First-principles data

| Crystal | Symmetry | Functional | Shear modulus G [GPa] | Modulus of elasticity [GPa] |
|---|---|---|---|---|
| Co2Ni4Ge3 | Pnma | r2SCAN | 59 | 159 |
| antifluorite Rb2Te | Fm-3m | r2SCAN+rVV10 | 5 | 14 |
| Sn$_{2}$Rh$_{2}$FeTi$_{2}$ | R3m | r2SCAN | 64 | 166 |
| ZrMn$_{2}$O$_{6}$ | P4$_{2}$/mnm | r2SCAN | 110 | 284 |
| Mn$_{4}$LuC$_{4}$ | I4/m | r2SCAN | 74 | 193 |
| Re$_{2}$RuO$_{6}$ | Pbcn | r2SCAN | 137 | 353 |
| Cs6GaSb3 | P21/m | r2SCAN+rVV10 | 9 | 23 |
| Li2GeIrO6 | Pnn2 | r2SCAN | 75 | 189 |